{"compound": "Co₉Pd₅", "space_group": "P3m1", "method": "LDA", "density of electronic states g(E) within roughly 0.4 eV on either side of the Fermi level [states/eV per atom]": 1.083, "spin polarization near the Fermi level [%]": -53.03, "max. atomic spin moment ms [μB]": 1.819}
{"compound": "Bi₄Sb₂Te₉", "system": "Ti dopant on a Sb site (TiSb) in a sheet, substituted fraction x = 1/4", "method": "HSE06", "remark": "doubtful", "theoretical width of the largest electronic gap close to EF [eV]": 1.166, "theoretical energy of the lowest unoccupied state relative to the highest occupied state [eV]": 1.166}